Computed values

substitutional La on the Ta site in amorphous Ta₅₀N₃₂O₁₈, average over sites | PBEsol on r²SCAN geometries (remark: not checked against measurements; a learned potential made the glass; some hops differ from the host atom's; only 2 sites gave a value; sites were chosen for an easy hop of the host's atom) | dopant–vacancy pair binding energy, adjacent Ta vacancy, positive if attractive 1.25 eV | ΔQ relative to Ta self-diffusion (ΔE_m − E_b, vacancy mechanism, E_b > 0 for attraction) -2.22 eV
substitutional Hf on the Ta site in amorphous TaC, average over sites | PBEsol on r²SCAN geometries (remark: not checked against measurements; a learned potential made the glass; some hops don't start from their lowest state; sites were chosen for an easy hop of the host's atom) | dopant–vacancy pair binding energy, adjacent Ta vacancy, positive if attractive 0.25 eV | barrier to jump into a neighbouring Ta vacancy 1.13 eV | ΔQ relative to Ta self-diffusion (ΔE_m − E_b, vacancy mechanism, E_b > 0 for attraction) -0.61 eV